Computed values

ωB97M-V/SMD//B3LYP-D4 predicts that the In-Sb bond-breaking step in wet etching of InSb (modeled by the In(OH)2(H2O)-SbH2 cluster) by liquid water (3 further explicit waters, in pure water, hydrolysis) (remark: this method missed its lab check; the metal has fewer neighbors than in many solids, so may react far more easily than its film; the metal may hold too few waters; ωB97M-V's barriers on metals are below measured ones) has a gas-phase electronic contribution to ΔG‡ at 25 °C of 194.4 kJ mol⁻¹, a ΔΔG‡_solv (continuum model, 25 °C) of -44.2 kJ mol⁻¹, a zero-point component ΔE_ZPE of the Gibbs activation energy at 25 °C of -20.1 kJ mol⁻¹, a ΔH‡_thermal (25 °C, excl. ZPE) of 0.0 kJ mol⁻¹ and a −TΔS contribution to ΔG‡ at 25 °C of -0.3 kJ mol⁻¹.